DFT results

We ran r2SCAN+rVV10 on a surface Si atom (bonded to 4 Ni and Si, and to O of the adsorbate; 0.1 Å above the adsorbate-free surface's top heavy atom; one of 2 alike) beside reacted O2 (split into 2 × O (on Si)) on bare NiSi (010) substrate (Pnma axes, b < a, c) (adsorption density 0.89 nm⁻²) (remark: the thin slab distorts; the surface is metastable, as it has a lower form; other products may be lower) and found that its min. Si-Ni bond distance is 2.31 Å, its length of the longest silicon–nickel bond is 2.41 Å, its Si–Si bond length is 2.50 Å and its Si–O(ads) bond length is 1.71 Å.